trigonal zinc silicon nitride (space group P3m1, #156), (11-20) face, 9.2 Å thick
functional: PBE0@PBE
electron affinity: 3.4 eV

monoclinic ordered W0.5Mo0.5Si2 (space group C2/m, #12)
functional: PBEsol
electronic density of states near the Fermi level (within about 0.4 eV): 0.123 states/eV per atom
GH: 195.2 GPa
E_Hill: 454.8 GPa